Relaxed structures from a DFT study of an N vacancy near the interface of pseudomorphic Al0.5Ga0.5N on GaN(0001)

They can include metastable forms and reference structures, such as a clean host or a free molecule. Learned potentials proposed many of the starting structures, and made any amorphous part.

A periodic cell (Al40Ga120N159, charge -2, net moment 1 μB), relaxed in HSE06:
319
Lattice="12.7344 0 0 0 11.0283 0 0 0 25.6158" pbc="T T T"
N 1.647 4.564 0.562
N 0.024 1.833 0.715
N 3.205 1.808 0.728
N 6.398 1.828 0.736
N 9.571 1.832 0.679
N 7.993 4.588 0.692
N 11.172 4.596 0.72
N 0.014 7.344 0.668
N 3.204 7.345 0.721
N 6.386 7.343 0.686
N 9.568 7.349 0.724
N 1.61 10.104 0.722
N 4.793 10.094 0.685
N 7.977 10.101 0.725
N 11.156 10.104 0.678
N 4.842 4.606 0.827
Ga 1.614 0.912 1.347
Ga 4.804 0.9 1.348
Ga 7.988 0.912 1.347
Ga 11.161 0.915 1.326
Ga 0.051 3.68 1.301
Ga 3.227 3.667 1.314
Ga 9.578 3.668 1.334
Ga 1.612 6.401 1.284
Ga 7.97 6.422 1.337
Ga 11.165 6.433 1.339
Ga 0.014 9.18 1.324
Ga 3.202 9.182 1.341
Ga 6.381 9.174 1.333
Ga 9.572 9.188 1.345
Ga 6.416 3.668 1.376
Ga 4.804 6.434 1.356
N 1.605 0.913 3.305
N 4.796 0.908 3.307
N 7.983 0.912 3.304
N 11.159 0.914 3.289
N 0.028 3.677 3.27
N 3.194 3.67 3.29
N 6.401 3.664 3.331
N 9.572 3.669 3.295
N 1.604 6.417 3.261
N 4.792 6.441 3.319
N 7.973 6.427 3.299
N 11.159 6.431 3.295
N 0.014 9.182 3.286
N 3.198 9.186 3.299
N 6.383 9.184 3.296
N 9.569 9.186 3.301
Ga 0.016 1.84 3.918
Ga 3.2 1.835 3.925
Ga 6.388 1.827 3.942
Ga 9.571 1.833 3.933
Ga 1.612 4.59 3.925
Ga 4.792 4.591 3.916
Ga 7.985 4.591 3.942
Ga 11.168 4.589 3.916
Ga 0.021 7.343 3.917
Ga 3.191 7.344 3.921
Ga 6.383 7.349 3.94
Ga 9.566 7.347 3.929
Ga 1.604 10.103 3.927
Ga 4.79 10.1 3.935
Ga 7.974 10.102 3.931
Ga 11.161 10.105 3.928
N 0.009 1.839 5.882
N 3.194 1.835 5.888
N 6.379 1.831 5.899
N 9.562 1.835 5.891
N 1.602 4.593 5.885
N 4.786 4.591 5.885
N 7.974 4.594 5.899
N 11.156 4.592 5.88
N 0.012 7.348 5.88
N 3.188 7.348 5.885
N 9.562 7.35 5.889
N 6.379 7.35 5.897
N 1.6 10.106 5.888
N 4.785 10.103 5.894
N 7.969 10.105 5.891
N 11.153 10.107 5.887
Ga 1.6 0.918 6.518
Ga 4.783 0.915 6.524
Ga 7.971 0.915 6.528
Ga 11.155 0.917 6.521
Ga 0.011 3.674 6.521
Ga 3.195 3.674 6.518
Ga 6.376 3.674 6.522
Ga 9.566 3.674 6.523
Ga 1.6 6.43 6.521
Ga 4.782 6.429 6.518
Ga 7.971 6.432 6.527
Ga 11.154 6.429 6.518
Ga 0.01 9.186 6.519
Ga 3.19 9.185 6.523
Ga 6.377 9.188 6.527
Ga 9.561 9.188 6.524
N 1.595 0.918 8.482
N 4.779 0.918 8.484
N 7.964 0.918 8.489
N 11.148 0.918 8.481
N 0.004 3.676 8.483
N 3.188 3.676 8.479
N 6.371 3.675 8.485
N 9.557 3.675 8.483
N 1.595 6.432 8.481
N 4.778 6.433 8.483
N 7.964 6.433 8.486
N 11.147 6.432 8.482
N 0.004 9.189 8.479
N 3.187 9.189 8.485
N 6.372 9.191 8.486
N 9.555 9.19 8.485
Ga 0.003 1.837 9.116
Ga 3.188 1.839 9.113
Ga 6.369 1.837 9.118
Ga 9.556 1.838 9.116
Ga 1.597 4.595 9.114
Ga 4.777 4.594 9.116
Ga 7.964 4.595 9.115
Ga 11.145 4.595 9.117
Ga 0.004 7.352 9.114
Ga 3.185 7.351 9.117
Ga 6.371 7.352 9.116
Ga 9.554 7.351 9.118
Ga 1.593 10.108 9.115
Ga 4.779 10.109 9.117
Ga 7.962 10.108 9.121
Ga 11.147 10.109 9.114
N 3.183 1.841 11.074
N 6.361 1.838 11.081
N 9.549 1.841 11.076
N 12.728 1.839 11.08
N 1.59 4.599 11.074
N 4.769 4.596 11.079
N 7.957 4.598 11.075
N 11.135 4.596 11.081
N 3.177 7.353 11.08
N 6.365 7.356 11.076
N 9.543 7.353 11.081
N 12.732 7.356 11.074
N 1.586 10.11 11.078
N 4.774 10.113 11.077
N 7.952 10.11 11.084
N 11.14 10.113 11.075
Ga 1.59 0.922 11.703
Ga 4.769 0.92 11.717
Ga 7.956 0.922 11.708
Ga 11.135 0.92 11.716
Ga 3.177 3.677 11.715
Ga 6.364 3.679 11.706
Ga 9.542 3.677 11.716
Ga 12.732 3.679 11.704
Ga 1.585 6.435 11.715
Ga 4.773 6.436 11.704
Ga 7.951 6.434 11.718
Ga 11.139 6.438 11.704
Ga 3.181 9.194 11.705
Ga 6.36 9.191 11.72
Ga 9.548 9.194 11.707
Ga 12.728 9.193 11.715
N 1.615 0.941 13.659
N 4.737 0.906 13.688
N 7.979 0.941 13.666
N 11.101 0.906 13.686
N 0.02 3.698 13.661
N 3.143 3.663 13.685
N 6.388 3.697 13.663
N 9.507 3.663 13.687
N 1.552 6.423 13.686
N 7.918 6.42 13.689
N 4.798 6.455 13.66
N 11.162 6.457 13.66
N 3.207 9.215 13.663
N 6.327 9.177 13.691
N 9.572 9.213 13.665
N 12.695 9.181 13.685
Al 3.173 1.842 14.266
Ga 6.359 1.845 14.285
Al 9.538 1.841 14.268
Ga 12.728 1.841 14.275
Al 1.58 4.6 14.263
Ga 4.768 4.602 14.279
Al 7.944 4.598 14.27
Ga 11.131 4.603 14.273
Ga 3.18 7.361 14.277
Al 6.354 7.355 14.271
Ga 9.542 7.359 14.281
Al 12.721 7.36 14.262
Ga 1.587 10.117 14.281
Al 4.765 10.115 14.272
Ga 7.951 10.115 14.284
Al 11.131 10.114 14.268
N 3.137 1.826 16.159
N 9.502 1.825 16.163
N 0.016 1.855 16.23
N 6.38 1.862 16.244
N 1.54 4.586 16.156
N 4.787 4.618 16.234
N 7.905 4.582 16.166
N 11.148 4.621 16.228
N 6.317 7.338 16.167
N 12.681 7.348 16.154
N 3.204 7.38 16.233
N 9.561 7.376 16.239
N 1.609 10.135 16.24
N 4.73 10.1 16.169
N 7.971 10.131 16.243
N 11.094 10.098 16.163
Al 1.587 0.932 16.808
Ga 4.748 0.924 16.819
Al 7.947 0.928 16.807
Ga 11.119 0.921 16.808
Ga 3.158 3.678 16.803
Al 6.348 3.687 16.814
Ga 9.521 3.677 16.806
Al 12.714 3.682 16.78
Ga 1.568 6.447 16.788
Al 4.764 6.437 16.812
Ga 7.931 6.434 16.812
Al 11.131 6.445 16.797
Al 3.176 9.202 16.808
Ga 6.341 9.188 16.816
Al 9.541 9.2 16.805
Ga 12.712 9.197 16.808
N 7.975 0.942 18.699
N 1.617 0.956 18.701
N 3.115 3.674 18.748
N 6.365 3.704 18.705
N 12.724 3.694 18.659
N 4.786 6.447 18.704
N 1.539 6.451 18.73
N 11.156 6.465 18.689
N 3.202 9.221 18.7
N 9.569 9.217 18.698
N 4.721 0.915 18.776
N 11.093 0.91 18.764
N 9.49 3.664 18.761
N 7.904 6.422 18.768
N 6.316 9.172 18.774
N 12.689 9.193 18.765
Al 9.526 1.842 19.337
Ga 6.357 1.851 19.346
Ga 12.73 1.855 19.333
Al 1.536 4.619 19.274
Al 7.922 4.596 19.338
Ga 11.126 4.608 19.328
Ga 3.176 7.363 19.339
Ga 9.537 7.363 19.337
Al 12.709 7.367 19.327
Ga 1.59 10.135 19.349
Al 4.752 10.117 19.344
Ga 7.948 10.117 19.342
Al 11.12 10.118 19.337
Al 3.159 1.871 19.366
Ga 4.733 4.592 19.384
Al 6.331 7.343 19.352
N 1.408 4.658 21.102
N 9.502 1.822 21.227
N 7.891 4.577 21.221
N 6.297 7.314 21.244
N 12.663 7.374 21.214
N 4.729 10.094 21.229
N 11.091 10.105 21.226
N 0.023 1.868 21.292
N 3.143 1.865 21.252
N 6.392 1.852 21.297
N 4.74 4.582 21.337
N 11.119 4.627 21.282
N 3.199 7.372 21.297
N 9.555 7.378 21.294
N 7.972 10.122 21.3
N 1.619 10.155 21.312
Al 12.698 3.704 21.831
Ga 1.544 6.447 21.829
Ga 4.75 0.931 21.868
Al 7.955 0.919 21.872
Ga 11.128 0.928 21.864
Al 1.616 0.968 21.892
Al 6.338 3.676 21.886
Ga 9.506 3.678 21.867
Al 4.743 6.387 21.911
Ga 7.926 6.422 21.87
Al 11.128 6.45 21.856
Al 3.183 9.195 21.873
Ga 6.337 9.171 21.873
Al 9.545 9.198 21.867
Ga 12.716 9.213 21.866
Ga 2.962 3.757 22.042
N 12.712 3.703 23.729
N 4.804 0.841 23.817
N 8.023 0.912 23.764
N 11.134 0.904 23.821
N 1.713 1.009 23.789
N 6.507 3.663 23.755
N 9.531 3.652 23.823
N 4.789 6.338 23.8
N 7.934 6.401 23.827
N 1.534 6.452 23.79
N 11.175 6.469 23.751
N 6.339 9.119 23.828
N 3.231 9.192 23.765
N 9.598 9.21 23.759
N 12.717 9.204 23.823
Al 1.575 4.597 24.219
Ga 6.405 1.83 24.39
Al 9.566 1.832 24.394
Ga 0.041 1.858 24.376
Al 7.981 4.583 24.406
Ga 11.138 4.61 24.383
Ga 3.204 7.313 24.38
Al 6.34 7.281 24.402
Ga 9.553 7.357 24.386
Al 12.729 7.373 24.385
Ga 1.635 10.144 24.387
Al 4.791 10.071 24.399
Ga 7.965 10.089 24.388
Al 11.15 10.117 24.395
Al 3.357 1.904 24.454
Ga 4.748 4.295 24.469

A periodic cell (Al80Ga240N319, charge +3), relaxed in HSE06:
639
Lattice="12.7344 11.0283 0 -12.7344 11.0283 0 0 0 25.6158" pbc="T T T"
N -0.001 1.838 0.729
N -4.778 4.593 0.675
N -1.587 4.597 0.716
N 1.582 4.598 0.68
N 4.777 4.597 0.716
N -6.37 7.349 0.675
N -0.001 7.349 0.67
N 6.36 7.349 0.67
N -3.182 7.353 0.72
N 3.183 7.357 0.729
N -11.14 10.113 0.715
N -7.963 10.111 0.67
N -4.775 10.109 0.72
N -1.596 10.109 0.675
N 1.592 10.112 0.72
N 4.773 10.109 0.675
N 7.961 10.111 0.72
N 11.14 10.107 0.676
N -9.554 12.857 0.68
N -6.365 12.865 0.729
N -3.187 12.866 0.676
N 0.001 12.869 0.72
N 3.181 12.866 0.676
N 6.369 12.868 0.719
N 9.549 12.866 0.676
N -4.783 15.621 0.67
N -1.591 15.625 0.72
N 1.589 15.623 0.675
N 4.776 15.625 0.72
N -3.184 18.381 0.719
N -0.003 18.379 0.675
N 3.185 18.382 0.72
Ga -3.202 3.669 1.344
Ga 3.173 3.671 1.33
Ga -4.782 6.427 1.339
Ga -6.364 9.176 1.342
Ga -0.008 9.202 1.342
Ga 6.362 9.201 1.342
Ga -1.593 11.947 1.338
Ga 11.119 11.934 1.345
Ga 1.596 11.958 1.35
Ga 4.769 11.951 1.336
Ga -3.178 14.699 1.342
Ga 0.008 14.708 1.35
Ga 3.178 14.702 1.335
Ga 6.367 14.707 1.35
Ga -4.776 17.462 1.342
Ga 1.586 17.454 1.337
Ga -0.015 20.205 1.343
Ga -0.032 3.656 1.39
Ga -1.595 6.442 1.357
Ga 1.587 6.474 1.378
Ga 4.777 6.477 1.385
Ga -9.546 9.181 1.357
Ga -3.177 9.193 1.353
Ga 3.188 9.216 1.358
Ga 9.552 9.192 1.352
Ga -11.176 11.93 1.39
Ga -7.927 11.923 1.378
Ga -4.753 11.941 1.358
Ga 7.958 11.952 1.351
Ga -6.33 14.686 1.385
Ga -1.587 17.462 1.351
Ga 4.78 17.46 1.351
N -3.184 3.676 3.294
N 0.001 3.676 3.314
N 3.18 3.675 3.268
N -4.777 6.432 3.293
N -1.589 6.434 3.302
N 1.589 6.433 3.306
N 4.774 6.433 3.311
N -9.55 9.194 3.301
N -6.371 9.191 3.293
N -3.183 9.191 3.301
N -0.003 9.188 3.293
N 3.184 9.191 3.304
N 6.364 9.187 3.293
N 9.551 9.191 3.301
N -11.143 11.949 3.314
N -7.961 11.947 3.306
N -4.775 11.949 3.304
N -1.595 11.947 3.293
N 1.592 11.948 3.3
N 4.773 11.946 3.292
N 7.96 11.948 3.301
N 11.14 11.946 3.296
N -6.369 14.705 3.311
N -3.189 14.704 3.293
N 0 14.706 3.3
N 3.181 14.704 3.292
N 6.369 14.706 3.3
N -4.781 17.459 3.292
N -1.592 17.463 3.3
N 1.589 17.462 3.292
N 4.776 17.463 3.3
N -0.002 20.219 3.294
Ga -4.779 4.596 3.941
Ga -1.602 4.599 3.949
Ga 4.772 4.594 3.947
Ga -6.368 7.35 3.941
Ga -3.189 7.353 3.939
Ga 6.374 7.357 3.949
Ga -11.145 10.099 3.948
Ga -4.776 10.106 3.941
Ga -1.593 10.112 3.941
Ga 1.589 10.113 3.94
Ga 4.776 10.114 3.943
Ga 7.958 10.11 3.938
Ga 11.141 10.107 3.944
Ga -3.18 12.867 3.943
Ga -0.001 12.867 3.936
Ga 3.183 12.868 3.938
Ga 6.364 12.867 3.936
Ga 9.547 12.866 3.944
Ga -4.769 15.628 3.949
Ga -1.591 15.623 3.937
Ga 1.592 15.623 3.938
Ga 4.773 15.622 3.935
Ga -3.183 18.381 3.938
Ga 0 18.378 3.941
Ga 3.182 18.375 3.937
Ga -0.01 1.833 3.956
Ga 1.592 4.596 3.95
Ga -0.008 7.358 3.951
Ga 3.182 7.361 3.955
Ga -7.959 10.1 3.951
Ga -9.551 12.867 3.95
Ga -6.361 12.862 3.955
N -0.001 1.838 5.9
N -4.775 4.595 5.892
N -1.592 4.595 5.896
N 1.593 4.594 5.894
N 4.771 4.593 5.892
N -6.368 7.353 5.892
N -3.184 7.352 5.891
N -0.001 7.351 5.897
N 3.182 7.351 5.898
N 6.365 7.351 5.896
N -11.144 10.11 5.896
N -7.961 10.11 5.897
N -4.777 10.11 5.892
N -1.593 10.109 5.892
N 1.59 10.108 5.892
N 4.774 10.108 5.893
N 7.957 10.108 5.891
N 11.142 10.11 5.894
N -9.552 12.87 5.894
N -6.369 12.867 5.899
N -3.185 12.867 5.894
N -0.002 12.866 5.889
N 3.183 12.866 5.891
N 6.366 12.866 5.889
N 9.551 12.866 5.894
N -4.778 15.624 5.896
N -1.595 15.623 5.89
N 1.59 15.624 5.89
N 4.774 15.624 5.889
N -3.187 18.38 5.89
N -0.001 18.382 5.892
N 3.182 18.382 5.89
Ga -3.187 3.676 6.534
Ga -0.003 3.676 6.539
Ga 3.183 3.676 6.543
Ga -4.777 6.433 6.531
Ga -1.595 6.434 6.537
Ga 1.59 6.434 6.538
Ga 4.775 6.433 6.538
Ga -9.552 9.187 6.536
Ga -6.367 9.189 6.534
Ga -3.185 9.19 6.532
Ga -0.001 9.193 6.534
Ga 3.182 9.194 6.535
Ga 6.366 9.192 6.533
Ga 9.548 9.19 6.531
Ga -11.144 11.946 6.539
Ga -7.96 11.946 6.538
Ga -4.774 11.946 6.536
Ga -1.591 11.948 6.531
Ga 1.59 11.949 6.529
Ga 4.774 11.949 6.529
Ga 7.956 11.947 6.53
Ga 11.138 11.946 6.537
Ga -6.368 14.705 6.538
Ga -3.183 14.704 6.533
Ga -0.001 14.704 6.528
Ga 3.183 14.705 6.528
Ga 6.365 14.704 6.529
Ga -4.775 17.462 6.536
Ga -1.593 17.461 6.53
Ga 1.591 17.461 6.529
Ga 4.774 17.46 6.529
Ga -0.002 20.217 6.534
N -3.184 3.676 8.486
N 0 3.676 8.492
N 3.182 3.676 8.492
N -4.776 6.434 8.484
N -1.593 6.433 8.49
N 1.591 6.432 8.489
N 4.773 6.431 8.492
N -9.553 9.191 8.49
N -6.369 9.191 8.486
N -3.185 9.19 8.487
N -0.001 9.19 8.486
N 3.182 9.189 8.489
N 6.366 9.189 8.486
N 9.549 9.19 8.486
N -11.143 11.948 8.492
N -7.961 11.949 8.489
N -4.778 11.948 8.49
N -1.593 11.947 8.484
N 1.59 11.947 8.485
N 4.774 11.947 8.483
N 7.958 11.947 8.486
N 11.142 11.948 8.488
N -6.371 14.705 8.492
N -3.186 14.705 8.486
N -0.002 14.704 8.484
N 3.182 14.704 8.482
N 6.366 14.704 8.485
N -4.777 17.461 8.487
N -1.594 17.462 8.486
N 1.591 17.462 8.483
N 4.774 17.462 8.485
N -0.001 20.219 8.486
Ga -0.003 1.837 9.128
Ga -4.777 4.596 9.119
Ga -1.595 4.594 9.126
Ga 1.591 4.596 9.129
Ga 4.773 4.595 9.131
Ga -6.368 7.352 9.119
Ga -3.187 7.352 9.123
Ga -0.001 7.353 9.123
Ga 3.181 7.352 9.127
Ga 6.367 7.353 9.123
Ga -11.145 10.108 9.126
Ga -7.959 10.109 9.123
Ga -4.778 10.108 9.124
Ga -1.593 10.11 9.12
Ga 1.589 10.11 9.123
Ga 4.775 10.111 9.12
Ga 7.957 10.109 9.122
Ga 11.142 10.109 9.121
Ga -9.551 12.866 9.129
Ga -6.37 12.865 9.128
Ga -3.183 12.867 9.12
Ga -0.002 12.866 9.12
Ga 3.183 12.867 9.117
Ga 6.364 12.866 9.12
Ga 9.549 12.867 9.121
Ga -4.775 15.624 9.123
Ga -1.593 15.623 9.121
Ga 1.592 15.624 9.117
Ga 4.773 15.622 9.12
Ga -3.185 18.38 9.123
Ga 0 18.38 9.119
Ga 3.181 18.378 9.122
N -0.003 1.837 11.088
N -4.775 4.596 11.074
N -1.594 4.593 11.085
N 1.593 4.596 11.085
N 4.77 4.593 11.09
N 3.18 7.35 11.087
N -6.367 7.353 11.074
N -3.188 7.351 11.081
N 0.002 7.353 11.079
N 6.367 7.353 11.079
N -11.146 10.109 11.085
N -7.958 10.112 11.079
N -4.779 10.108 11.082
N -1.591 10.11 11.075
N 1.588 10.108 11.081
N 4.776 10.111 11.075
N 7.955 10.108 11.081
N 11.143 10.11 11.076
N -9.55 12.869 11.085
N -6.372 12.865 11.087
N -3.183 12.867 11.076
N -0.004 12.865 11.079
N 3.184 12.868 11.073
N 6.363 12.865 11.079
N 9.552 12.867 11.076
N -4.776 15.624 11.079
N -1.596 15.622 11.079
N 1.592 15.625 11.072
N 4.772 15.622 11.078
N -3.188 18.379 11.081
N 0.001 18.382 11.074
N 3.18 18.379 11.08
Ga -3.189 3.674 11.716
Ga 0 3.678 11.713
Ga 3.18 3.675 11.727
Ga -4.78 6.431 11.716
Ga -1.593 6.435 11.707
Ga 1.587 6.432 11.723
Ga 4.776 6.435 11.712
Ga -9.55 9.189 11.706
Ga -6.37 9.188 11.716
Ga -3.183 9.191 11.706
Ga -0.004 9.19 11.716
Ga 3.184 9.194 11.706
Ga 6.363 9.19 11.716
Ga 9.551 9.191 11.706
Ga -11.142 11.947 11.713
Ga -7.963 11.945 11.723
Ga -4.773 11.947 11.706
Ga -1.594 11.946 11.716
Ga 1.592 11.95 11.704
Ga 4.771 11.947 11.715
Ga 7.958 11.948 11.705
Ga 11.137 11.945 11.717
Ga -6.366 14.706 11.712
Ga -3.186 14.703 11.716
Ga 0.001 14.705 11.703
Ga 3.18 14.703 11.714
Ga 6.367 14.705 11.704
Ga -4.778 17.461 11.717
Ga -1.591 17.462 11.705
Ga 1.588 17.459 11.715
Ga 4.776 17.461 11.704
Ga -0.004 20.216 11.717
N -3.215 3.659 13.685
N 0.031 3.695 13.673
N 3.153 3.659 13.703
N -4.807 6.416 13.684
N 1.56 6.414 13.696
N 4.805 6.449 13.672
N -1.563 6.452 13.663
N -9.521 9.207 13.662
N -6.398 9.172 13.685
N -3.154 9.208 13.661
N -0.031 9.174 13.685
N 3.213 9.209 13.662
N 6.336 9.174 13.685
N 9.58 9.208 13.661
N -7.992 11.93 13.696
N -1.623 11.93 13.684
N 4.744 11.931 13.683
N 11.111 11.93 13.687
N -11.111 11.966 13.673
N -4.745 11.965 13.663
N 1.621 11.966 13.659
N 7.988 11.965 13.661
N -6.339 14.724 13.672
N -3.214 14.687 13.685
N 0.03 14.722 13.659
N 3.152 14.687 13.682
N 6.396 14.722 13.659
N -4.806 17.445 13.686
N 1.561 17.444 13.683
N -1.562 17.479 13.66
N 4.805 17.479 13.659
N -0.032 20.201 13.686
Ga -0.002 1.837 14.274
Al -4.78 4.594 14.26
Ga -1.595 4.599 14.274
Al 1.589 4.595 14.273
Ga 4.777 4.597 14.282
Al -6.37 7.35 14.26
Ga -3.185 7.354 14.273
Al -0.006 7.355 14.261
Ga 3.185 7.359 14.273
Al 6.369 7.355 14.261
Ga -11.142 10.105 14.274
Al -7.961 10.104 14.261
Ga -4.774 10.109 14.273
Al -1.594 10.11 14.261
Ga 1.592 10.114 14.273
Al 4.774 10.112 14.261
Ga 7.961 10.112 14.273
Al 11.14 10.107 14.261
Al -9.553 12.865 14.273
Ga -6.362 12.865 14.273
Al -3.184 12.866 14.261
Ga 0.002 12.869 14.272
Al 3.182 12.867 14.26
Ga 6.368 12.869 14.273
Al 9.547 12.866 14.261
Al -4.773 15.625 14.261
Ga -1.588 15.625 14.272
Al 1.59 15.622 14.259
Ga 4.776 15.624 14.272
Ga -3.18 18.383 14.273
Al -0.001 18.378 14.261
Ga 3.185 18.378 14.273
N 0.025 1.853 16.239
N -4.81 4.576 16.159
N -1.567 4.614 16.237
N 1.562 4.576 16.189
N -6.401 7.332 16.16
N -0.037 7.337 16.162
N 6.338 7.337 16.162
N -3.157 7.369 16.236
N 3.211 7.374 16.239
N -11.115 10.122 16.237
N -7.992 10.086 16.162
N -4.748 10.125 16.236
N -1.626 10.092 16.16
N 1.619 10.128 16.236
N 4.743 10.093 16.161
N 7.988 10.127 16.235
N 11.11 10.09 16.162
N -3.216 12.848 16.161
N 3.151 12.849 16.158
N 9.517 12.848 16.161
N -9.583 12.851 16.189
N -6.336 12.881 16.239
N 0.028 12.884 16.234
N 6.395 12.884 16.234
N -4.804 15.607 16.162
N -1.562 15.64 16.234
N 1.559 15.605 16.158
N 4.803 15.64 16.233
N -3.155 18.398 16.236
N -0.033 18.36 16.16
N 3.211 18.395 16.235
N 4.801 4.611 16.266
Ga -3.199 3.671 16.794
Al -0.01 3.674 16.787
Ga 3.174 3.671 16.802
Ga -4.786 6.426 16.795
Al -1.592 6.438 16.792
Ga 1.578 6.446 16.787
Al 4.783 6.453 16.783
Al -9.547 9.187 16.792
Ga -6.373 9.179 16.795
Al -3.179 9.193 16.792
Ga -0.011 9.193 16.795
Al 3.188 9.203 16.791
Ga 6.359 9.193 16.795
Al 9.554 9.193 16.792
Al -11.15 11.94 16.787
Ga -7.955 11.93 16.787
Al -4.764 11.947 16.791
Ga -1.598 11.944 16.795
Ga 4.765 11.947 16.796
Ga 11.126 11.939 16.795
Al 1.597 11.954 16.792
Al 7.961 11.952 16.792
Al -6.347 14.702 16.783
Ga -3.186 14.699 16.795
Al 0.007 14.708 16.791
Ga 3.174 14.7 16.796
Al 6.369 14.707 16.792
Ga -4.78 17.46 16.795
Al -1.586 17.463 16.792
Ga 1.583 17.453 16.796
Al 4.779 17.461 16.792
Ga -0.012 20.208 16.795
N 0.016 3.691 18.69
N -1.56 6.455 18.694
N 4.813 6.475 18.69
N -9.518 9.207 18.694
N -3.149 9.21 18.691
N 3.217 9.215 18.693
N 9.583 9.21 18.692
N -11.122 11.953 18.69
N -4.739 11.965 18.693
N 1.626 11.97 18.69
N 7.992 11.969 18.691
N -6.313 14.718 18.69
N 0.036 14.724 18.689
N 6.398 14.724 18.69
N -1.559 17.48 18.691
N 4.809 17.479 18.691
N -3.221 3.657 18.761
N -4.807 6.413 18.76
N 1.554 6.434 18.759
N -6.395 9.166 18.761
N -0.034 9.18 18.761
N 6.336 9.18 18.762
N -7.978 11.914 18.759
N -1.623 11.932 18.759
N 4.743 11.932 18.76
N 11.108 11.928 18.763
N -3.209 14.686 18.761
N 3.152 14.687 18.759
N -4.807 17.445 18.763
N 1.56 17.442 18.76
N -0.036 20.196 18.762
N 3.153 3.659 18.862
Ga -0.005 1.836 19.319
Al -4.789 4.591 19.32
Ga -1.606 4.605 19.32
Al 1.527 4.628 19.271
Ga 4.85 4.64 19.254
Al -6.373 7.341 19.321
Ga -3.183 7.359 19.322
Al -0.02 7.367 19.319
Ga 3.188 7.375 19.317
Al 6.376 7.368 19.321
Ga -11.141 10.092 19.32
Al -7.958 10.085 19.319
Ga -4.765 10.109 19.321
Al -1.601 10.113 19.32
Ga 1.598 10.124 19.321
Al 4.77 10.116 19.322
Ga 7.969 10.121 19.321
Al 11.134 10.103 19.322
Al -9.556 12.795 19.271
Ga -6.347 12.861 19.317
Al -3.183 12.863 19.321
Ga 0.009 12.874 19.322
Al 3.178 12.867 19.323
Ga 6.372 12.873 19.322
Al 9.54 12.863 19.321
Al -4.759 15.625 19.321
Ga -1.576 15.628 19.32
Al 1.588 15.619 19.323
Ga 4.781 15.626 19.323
Ga -3.17 18.388 19.322
Al -0.006 18.37 19.321
Ga 3.191 18.375 19.323
N -4.814 4.574 21.218
N 1.535 4.593 21.213
N -6.402 7.326 21.218
N -0.04 7.339 21.221
N 6.333 7.336 21.222
N -7.992 10.082 21.221
N -1.631 10.094 21.217
N 4.739 10.091 21.22
N 11.107 10.09 21.221
N -9.582 12.819 21.213
N -3.22 12.847 21.219
N 3.148 12.848 21.219
N 9.517 12.845 21.22
N -4.808 15.605 21.221
N 1.558 15.603 21.218
N -0.036 18.357 21.218
N 0.034 1.858 21.295
Ga 3.184 3.677 21.279
N -1.564 4.614 21.293
N 4.822 4.623 21.289
N -3.155 7.371 21.291
N 3.212 7.37 21.295
N -11.113 10.124 21.293
N -4.745 10.127 21.289
N 1.622 10.13 21.289
N 7.991 10.13 21.287
N -6.34 12.884 21.295
N 0.03 12.885 21.288
N 6.397 12.884 21.288
N -1.559 15.641 21.287
N 4.804 15.64 21.288
N -3.153 18.399 21.291
N 3.214 18.396 21.291
Ga -3.208 3.667 21.842
Al -0.015 3.672 21.842
Ga 1.574 6.459 21.835
Al 4.783 6.461 21.837
Ga -6.365 9.169 21.844
Ga -0.014 9.205 21.845
Ga 6.359 9.202 21.845
Al -11.154 11.936 21.842
Ga -7.947 11.919 21.835
Al -6.341 14.699 21.837
Ga -3.178 14.696 21.845
Ga -4.778 17.462 21.848
Ga -0.019 20.201 21.842
Ga -4.787 6.423 21.852
Al -1.595 6.441 21.85
Al -9.546 9.182 21.851
Al -3.177 9.194 21.854
Al 3.188 9.209 21.855
Al 9.553 9.194 21.854
Al -4.76 11.944 21.855
Ga -1.598 11.946 21.852
Ga 4.763 11.95 21.854
Ga 11.123 11.937 21.852
Al 1.598 11.958 21.855
Al 7.96 11.953 21.854
Al 0.01 14.707 21.855
Ga 3.173 14.7 21.854
Al 6.366 14.706 21.855
Al -1.586 17.461 21.854
Ga 1.582 17.45 21.853
Al 4.78 17.459 21.855
N 0.013 3.689 23.749
N 4.814 6.487 23.747
N -11.126 11.951 23.749
N -6.303 14.713 23.747
N -3.239 3.647 23.808
N -4.804 6.405 23.814
N -1.553 6.455 23.756
N 1.54 6.459 23.808
N -6.376 9.148 23.808
N -9.514 9.211 23.757
N -3.144 9.212 23.753
N -0.039 9.204 23.808
N 3.218 9.212 23.755
N 6.335 9.196 23.809
N 9.581 9.212 23.753
N -7.963 11.889 23.808
N -1.626 11.935 23.814
N 4.739 11.933 23.814
N 11.111 11.929 23.818
N -4.741 11.968 23.755
N 1.628 11.974 23.752
N 7.993 11.972 23.752
N -3.197 14.678 23.808
N 0.04 14.725 23.752
N 3.149 14.687 23.815
N 6.396 14.723 23.752
N -4.815 17.441 23.818
N 1.556 17.442 23.815
N -1.562 17.476 23.752
N 4.812 17.48 23.753
N -0.054 20.182 23.808
Ga -0.017 1.828 24.408
Al -4.799 4.589 24.394
Ga -1.679 4.608 24.387
Al -6.364 7.329 24.394
Ga -3.193 7.363 24.387
Al -0.05 7.428 24.393
Ga 3.182 7.391 24.41
Al 6.405 7.418 24.394
Ga -11.176 10.026 24.387
Al -7.921 10.027 24.393
Ga -4.759 10.106 24.387
Al -1.603 10.126 24.394
Ga 1.597 10.134 24.387
Al 4.77 10.125 24.395
Ga 7.97 10.129 24.386
Al 11.128 10.103 24.396
Ga -6.338 12.849 24.41
Al -3.177 12.862 24.395
Ga 0.008 12.874 24.385
Al 3.18 12.871 24.393
Ga 6.368 12.872 24.385
Al 9.537 12.859 24.396
Al -4.701 15.627 24.394
Ga -1.567 15.624 24.386
Al 1.591 15.619 24.393
Ga 4.776 15.622 24.385
Ga -3.167 18.39 24.387
Al -0.01 18.359 24.394
Ga 3.19 18.362 24.387
Al 1.167 4.839 24.546
Ga 5.165 4.822 24.517
Al -9.553 12.376 24.546
